At the r2SCAN+rVV10 level, the band of the O-H stretch of weakly hydrogen-bonded OH bonded to Si and Zn (one mode per cell) at the reacting site after the step Zn-O-H* + Hf(NMe2)4 → Zn-O-Hf(NMe2)3* + HNMe2 (earlier: ZnMe2 binds at O-H and loses Me as CH4, then H2O replaces the grafted group's Me with OH, releasing CH4) on Q³ α-cristobalite SiO2(101) surface (4.9 SiOH nm⁻²) (cell area 1.6 nm²) (remark: such values missed their lab check in r2SCAN+rVV10; the product may have lower forms; rough for a hydrogen-bonded group) shows a ν_anh (Morse estimate) of 3427 cm^-1.